{"formula": "cyclo[CH2CH2CH2CH2CH2] on Al-terminated D0₂₃-type ZrAl3(110)", "xc": "r2SCAN+rVV10//rev-vdW-DF2", "remark": "the same calculation in rev-vdW-DF2 missed its lab check on binding energies", "harmonic ΔG_ads at 200 °C, 10 Pa [eV]": 0.75, "harmonic ΔG_ads at 300 °C, 10 Pa [eV]": 0.97, "harmonic ΔG_ads at 400 °C, 10 Pa [eV]": 1.20}